First-principles data

Q: What does DFT-LDA give for a superlattice built from repeated rutile TiO₂/SiO₂ (110) bilayers (1 and 3 cation planes in turn, stress-free, space group Pmc21, the ideal rutile cell's axes a ≤ b) (remark: the same calculation in r2SCAN+rVV10 missed its lab check; undoped rutile TiO2 comes out much too soft)?
A: The soft-mode frequency (E ∥ a) is 381 cm⁻¹, the frequency of the soft mode polarized along b is 381 cm⁻¹, the frequency of the soft mode polarized along c is 62 cm⁻¹, the soft-mode fraction of the ionic dielectric constant along a is 0.25, the proportion of the ionic dielectric response along b arising from the soft phonon is 0.25 and the soft-mode fraction of the ionic dielectric constant along c is 0.19.

Q: What does r2SCAN+rVV10 give for SrZrO₃ in its perovskite form ((001) film at -3% biaxial strain, space group P21/m, pseudocubic axes a ≤ b) (remark: this method missed its lab check; r2SCAN+rVV10 missed a lab check of how strain shifts anatase's soft mode)?
A: The soft-mode frequency (E ∥ a) is 149 cm⁻¹, the frequency of the soft mode polarized along b is 80 cm⁻¹, the frequency of the soft mode polarized along c is 80 cm⁻¹, the soft-mode fraction of the ionic dielectric constant along a is 0.16, the proportion of the ionic dielectric response along b arising from the soft phonon is 0.18 and the soft-mode fraction of the ionic dielectric constant along c is 0.37.

Q: What does r2SCAN+rVV10 give for perovskite SrTiO3 with 4 Ca for Sr in 8 formula units (one quasi-random cell, (110) film at -2% biaxial strain, space group Pm, pseudocubic axes a ≤ b) (remark: this method missed its lab check; the perovskite cell's tilts and polarity may come from its cation order; for one orientation of the dopants; the cell is polar, so this may be a frozen ferroelectric's response; r2SCAN+rVV10 missed a lab check of how strain shifts anatase's soft mode; omits the quantum motion that keeps real SrTiO3 non-polar)?
A: The soft-mode frequency (E ∥ a) is 78 cm⁻¹, the frequency of the soft mode polarized along b is 54 cm⁻¹, the frequency of the soft mode polarized along c is 122 cm⁻¹, the soft-mode fraction of the ionic dielectric constant along a is 0.52, the proportion of the ionic dielectric response along b arising from the soft phonon is 0.25 and the soft-mode fraction of the ionic dielectric constant along c is 0.12.

Q: What does DFT-LDA give for the anatase modification of TiO₂ ((101) film at +2% biaxial strain, space group C2/m, the ideal anatase cell's axes) (remark: the same calculation in r2SCAN+rVV10 missed its lab check; r2SCAN+rVV10 missed a lab check of how strain shifts anatase's soft mode)?
A: The soft-mode frequency (E ∥ a) is 269 cm⁻¹, the frequency of the soft mode polarized along b is 192 cm⁻¹, the frequency of the soft mode polarized along c is 335 cm⁻¹, the soft-mode fraction of the ionic dielectric constant along a is 0.69, the proportion of the ionic dielectric response along b arising from the soft phonon is 0.90 and the soft-mode fraction of the ionic dielectric constant along c is 0.98.